zincblende boron nitride, defect pair of C replacing B and an interstitial H atom, q = -2, point group C1, approximately Cs / r2SCAN / H-C bond distance at the defect site 1.031 Å / total spin magnetic moment 0 Bohr magnetons